Simulation summary

crystal; symmetry; theory; result
CaWON2; Pmc21; r²SCAN; "pressure coefficient of the band gap dE_g/dP -33.5 meV/GPa; computed V(dE_g/dV) 4.01 eV; bulk modulus B 120 GPa"
AgCuScSe3; Cmcm; r2SCAN+rVV10; "R(450 nm) 36 %; R(550 nm) 29 %; R(633 nm) 23 %; R(650 nm) 22 %"